Calculated properties

Within LAK on r2SCAN geometries, InGaZnO4 (R3m) with Ce on 11.1% of the Zn sites (1.4×10²¹ cm⁻³) (crystal with Ga and Zn in separate layers, periodic array of neutral dopants, at the undoped r2SCAN lattice, no spin-orbit coupling) (remark: not checked against measurements) is found to have a mean energy of the lowest majority-spin Ce f level in the conduction band (above the valence band edge) of 3.28 eV, a bottom of the lowest majority-spin Ce f level in the conduction band (above the valence band edge) of 3.28 eV, a top of the lowest majority-spin Ce f level in the conduction band (above the valence band edge) of 3.28 eV, a filling of the lowest majority-spin Ce f level in the conduction band of 95 % and a share on Ce of the lowest majority-spin Ce f level in the conduction band of 98 %.